compound  case  functional  remark  log10(k_Eyring/s⁻¹) per bond at 80 °C with 1 mol/L etchant
breaking of the Si-N bond by OH⁻(aq) in SiN_x modeled as the cluster Si(NH2)2(OH)-N(SiH3)2  associative pathway, 3 additional explicit waters, etchant concentration 1 mol/L  DLPNO-CCSD(T)/CBS//B3LYP-D4 plus ωB97M-V/SMD solvation  this method missed its lab check; the change with temperature is unreliable; ωB97M-V's Si-N barriers are far below those from measured etch rates  3.0
breaking of the Si-N bond by NH2O⁻(aq) in SiN_x modeled as the cluster Si(NH2)3-NH2  associative pathway, 3 additional explicit waters, etchant concentration 1 mol/L  r2SCAN-D4/SMD//B3LYP-D4  this method missed its lab check; the change with temperature is unreliable; ωB97M-V's Si-N barriers are far below those from measured etch rates  3.9
Si–Si bond scission by aqueous OH⁻ in SiH(GeH3)(SiH3)-SiH3 (SiGe cluster model)  associative pathway, 3 additional explicit waters, etchant concentration 1 mol/L  ωB97M-V/C-PCM//B3LYP-D4  this method missed its lab check; the change with temperature is unreliable  3.9
reaction SiH(SiH3)2-SiH3 + F⁻ (Si-Si cleavage, aqueous, Si cluster model)  adduct-free direct pathway, 1 M etchant, 3 added explicit waters  ωB97M-V/C-PCM//B3LYP-D4  this method missed its lab check; the change with temperature is unreliable  -5.4